Computed values

- K6Br2Cl3F in C2/m: r2SCAN+rVV10 electron density-of-states effective mass 0.46 m0, N_c at 300 K 7.7e+18 cm⁻³, energy separation between the two lowest conduction bands 1.36 eV, valence-band hole effective mass 3.1 m0, m_dh* 4.0 m0, effective DOS N_v (T = 300 K) 2e+20 cm⁻³
- ZrSnO4 in I-4m2: DFT (r2SCAN) electron density-of-states effective mass 0.50 m0, N_c at 300 K 8.8e+18 cm⁻³, energy separation between the two lowest conduction bands 0.88 eV, valence-band hole effective mass 4.5 m0, m_dh* 5.3 m0, effective DOS N_v (T = 300 K) 3.1e+20 cm⁻³
- BaCuO2Cl in Cmcm: DFT (r2SCAN) electron density-of-states effective mass 6.9 m0, N_c at 300 K 4.6e+20 cm⁻³, energy separation between the two lowest conduction bands 0.00 eV, valence-band hole effective mass 2.4 m0, m_dh* 3.2 m0, effective DOS N_v (T = 300 K) 1.4e+20 cm⁻³
- CePdI6 in P-31m: r2SCAN+rVV10 electron density-of-states effective mass 22 m0, N_c at 300 K 2.6e+21 cm⁻³, energy separation to the next conduction band of the same spin 0.01 eV, valence-band hole effective mass 4.4 m0, m_dh* 7.1 m0, effective DOS N_v (T = 300 K) 4.7e+20 cm⁻³
- orthorhombic HgBr2·H2O in Cmc2_1: r2SCAN+rVV10 electron density-of-states effective mass 0.56 m0, N_c at 300 K 1e+19 cm⁻³, energy separation between the two lowest conduction bands 0.77 eV, valence-band hole effective mass 2.1 m0, m_dh* 3.0 m0, effective DOS N_v (T = 300 K) 1.3e+20 cm⁻³
- monoclinic RbGd(SO4)2 in P2/c: DFT (r2SCAN) electron density-of-states effective mass 45 m0, N_c at 300 K 7.6e+21 cm⁻³, energy separation to the next conduction band of the same spin 0.00 eV, exchange splitting between the conduction band minima of the two spin channels 1.59 eV, valence-band hole effective mass 20 m0, m_dh* 13 m0
- SrTi4(AsO4)6 in R-3: DFT (r2SCAN) electron density-of-states effective mass 13 m0, N_c at 300 K 1.2e+21 cm⁻³, energy separation between the two lowest conduction bands 0.00 eV, valence-band hole effective mass 18 m0, m_dh* 19 m0, effective DOS N_v (T = 300 K) 2.1e+21 cm⁻³
- trigonal BaSb(PO4)2 in P-3: DFT (r2SCAN) electron density-of-states effective mass 2.4 m0, N_c at 300 K 9.3e+19 cm⁻³, energy separation to the next conduction band of the same spin 4.08 eV, valence-band hole effective mass 37 m0, m_dh* 25 m0, effective DOS N_v (T = 300 K) 3.2e+21 cm⁻³
- monoclinic NbV2Se4 in C2/m: DFT (r2SCAN) electron density-of-states effective mass 3.0 m0, N_c at 300 K 1.3e+20 cm⁻³, energy separation to the next conduction band of the same spin 0.19 eV, valence-band hole effective mass 1.1 m0, m_dh* 2.0 m0, effective DOS N_v (T = 300 K) 7.4e+19 cm⁻³
- monoclinic C13H17NO4S in P2_1: r2SCAN+rVV10 electron density-of-states effective mass 12 m0, N_c at 300 K 1.1e+21 cm⁻³, energy separation between the two lowest conduction bands 0.00 eV, valence-band hole effective mass 30 m0, m_dh* 13 m0, effective DOS N_v (T = 300 K) 1.1e+21 cm⁻³
- monoclinic SrV3O8 in C2/m: r2SCAN+U electron density-of-states effective mass 1.6 m0, N_c at 300 K 5e+19 cm⁻³, energy separation to the next conduction band of the same spin 0.20 eV, exchange splitting between the conduction band minima of the two spin channels 0.51 eV, valence-band hole effective mass 9.6 m0, m_dh* 8.1 m0
- orthorhombic BaYZn3CoO7 in Cmc2_1: r2SCAN+U electron density-of-states effective mass 7.3 m0, N_c at 300 K 4.9e+20 cm⁻³, energy separation to the next conduction band of the same spin 0.00 eV, valence-band hole effective mass 2.7 m0, m_dh* 4.4 m0, effective DOS N_v (T = 300 K) 2.3e+20 cm⁻³
- trigonal ordered BiSeI0.5Br0.5 in P3m1: r2SCAN+rVV10 electron density-of-states effective mass 0.71 m0, N_c at 300 K 1.5e+19 cm⁻³, energy separation between the two lowest conduction bands 0.55 eV, valence-band hole effective mass 1.7 m0, m_dh* 5.4 m0, effective DOS N_v (T = 300 K) 3.1e+20 cm⁻³
- bulk Janus 3R-molybdenum sulfide selenide: r2SCAN+rVV10 electron density-of-states effective mass 2.4 m0, N_c at 300 K 9.1e+19 cm⁻³, energy separation between the two lowest conduction bands 0.77 eV, valence-band hole effective mass 0.83 m0, m_dh* 0.83 m0, effective DOS N_v (T = 300 K) 1.9e+19 cm⁻³
- ZrAuGa in F-43m: DFT (r2SCAN) electron density-of-states effective mass 1.3 m0, N_c at 300 K 3.6e+19 cm⁻³, energy separation between the two lowest conduction bands 0.97 eV, valence-band hole effective mass 1.2 m0, m_dh* 5.2 m0, effective DOS N_v (T = 300 K) 3e+20 cm⁻³
- monoclinic C8H10FNO4 in C2: r2SCAN+rVV10 electron density-of-states effective mass 5.5 m0, N_c at 300 K 3.2e+20 cm⁻³, energy separation between the two lowest conduction bands 0.16 eV, valence-band hole effective mass 3.3 m0, m_dh* 7.2 m0, effective DOS N_v (T = 300 K) 4.9e+20 cm⁻³
- monoclinic Rb3PmAc2Se6 in C2/m: r2SCAN+rVV10 electron density-of-states effective mass 1.2 m0, N_c at 300 K 3.3e+19 cm⁻³, energy separation between the two lowest conduction bands 0.31 eV, valence-band hole effective mass 1.2 m0, m_dh* 2.0 m0, effective DOS N_v (T = 300 K) 7.3e+19 cm⁻³
- rhombohedral Na4Sc3MoO8 in R-3m: r2SCAN+U electron density-of-states effective mass 1.9 m0, N_c at 300 K 6.5e+19 cm⁻³, energy separation to the next conduction band of the same spin 0.05 eV, valence-band hole effective mass 2.8 m0, m_dh* 4.1 m0, effective DOS N_v (T = 300 K) 2.1e+20 cm⁻³
- rhombohedral Li4Pu3AsS8 in R-3m: DFT (r2SCAN) electron density-of-states effective mass 18 m0, N_c at 300 K 2e+21 cm⁻³, energy separation to the next conduction band of the same spin 0.00 eV, exchange splitting between the conduction band minima of the two spin channels 0.14 eV, m_dh* 18 m0, effective DOS N_v (T = 300 K) 1.9e+21 cm⁻³
- monoclinic SbO2H5Cl6 in C2/c: r2SCAN+rVV10 electron density-of-states effective mass 0.92 m0, N_c at 300 K 2.2e+19 cm⁻³, energy separation between the two lowest conduction bands 0.13 eV, valence-band hole effective mass 4.7 m0, m_dh* 5.3 m0, effective DOS N_v (T = 300 K) 3.1e+20 cm⁻³
- BaSm2Te4 in Pnma: r2SCAN+rVV10 electron density-of-states effective mass 0.54 m0, N_c at 300 K 9.8e+18 cm⁻³, energy separation between the two lowest conduction bands 0.20 eV, valence-band hole effective mass 0.55 m0, m_dh* 0.87 m0, effective DOS N_v (T = 300 K) 2e+19 cm⁻³
- orthorhombic Rb2Ag2ZrS4 in C222: r2SCAN+rVV10 electron density-of-states effective mass 0.42 m0, N_c at 300 K 6.8e+18 cm⁻³, energy separation between the two lowest conduction bands 0.64 eV, valence-band hole effective mass 0.95 m0, m_dh* 2.5 m0, effective DOS N_v (T = 300 K) 1e+20 cm⁻³
- monoclinic C15H14INO in P2_1: r2SCAN+rVV10 electron density-of-states effective mass 7.1 m0, N_c at 300 K 4.8e+20 cm⁻³, energy separation between the two lowest conduction bands 0.00 eV, valence-band hole effective mass 26 m0, m_dh* 18 m0, effective DOS N_v (T = 300 K) 1.9e+21 cm⁻³
- C8H8FNO in Cc: r2SCAN+rVV10 electron density-of-states effective mass 1.4 m0, N_c at 300 K 4.4e+19 cm⁻³, energy separation between the two lowest conduction bands 0.34 eV, valence-band hole effective mass 3.5 m0, m_dh* 8.9 m0, effective DOS N_v (T = 300 K) 6.7e+20 cm⁻³
- monoclinic CuAlSeS in Cc: DFT (r2SCAN) electron density-of-states effective mass 0.20 m0, N_c at 300 K 2.2e+18 cm⁻³, energy separation between the two lowest conduction bands 0.19 eV, valence-band hole effective mass 0.92 m0, m_dh* 1.1 m0, effective DOS N_v (T = 300 K) 2.9e+19 cm⁻³
- monoclinic Ag2In2GeSe6 in Cc: r2SCAN+rVV10 electron density-of-states effective mass 0.18 m0, N_c at 300 K 1.9e+18 cm⁻³, energy separation between the two lowest conduction bands 0.58 eV, valence-band hole effective mass 1.2 m0, m_dh* 1.2 m0, effective DOS N_v (T = 300 K) 3.4e+19 cm⁻³
- erythrosiderite (K2FeCl5·H2O): r2SCAN+U electron density-of-states effective mass 23 m0, N_c at 300 K 2.7e+21 cm⁻³, energy separation to the next conduction band of the same spin 0.00 eV, valence-band hole effective mass 7.8 m0, m_dh* 6.6 m0, effective DOS N_v (T = 300 K) 4.3e+20 cm⁻³
- monoclinic SrGaPuO5 in C2/c: DFT (r2SCAN) electron density-of-states effective mass 24 m0, N_c at 300 K 2.9e+21 cm⁻³, energy separation to the next conduction band of the same spin 0.00 eV, exchange splitting between the conduction band minima of the two spin channels 0.43 eV, valence-band hole effective mass 3.8 m0, m_dh* 4.1 m0
- monoclinic KLiCoCl4 in P2_1/m: r2SCAN+U+rVV10 electron density-of-states effective mass 15 m0, N_c at 300 K 1.5e+21 cm⁻³, energy separation to the next conduction band of the same spin 0.12 eV, valence-band hole effective mass 2.7 m0, m_dh* 4.0 m0, effective DOS N_v (T = 300 K) 2e+20 cm⁻³
- Pb2NpS4 in Pbam: r2SCAN+rVV10 electron density-of-states effective mass 5.1 m0, N_c at 300 K 2.9e+20 cm⁻³, energy separation to the next conduction band of the same spin 0.00 eV, exchange splitting between the conduction band minima of the two spin channels 0.65 eV, valence-band hole effective mass 0.51 m0, m_dh* 0.54 m0
- orthorhombic K3Bi5Cu2S10 in Pnnm: r2SCAN+rVV10 electron density-of-states effective mass 2.1 m0, N_c at 300 K 7.6e+19 cm⁻³, energy separation between the two lowest conduction bands 0.00 eV, valence-band hole effective mass 1.3 m0, m_dh* 6.1 m0, effective DOS N_v (T = 300 K) 3.8e+20 cm⁻³
- RuSiP3O11 in R-3c: DFT (r2SCAN) electron density-of-states effective mass 15 m0, N_c at 300 K 1.4e+21 cm⁻³, energy separation to the next conduction band of the same spin 0.00 eV, valence-band hole effective mass 11 m0, m_dh* 9.8 m0, effective DOS N_v (T = 300 K) 7.7e+20 cm⁻³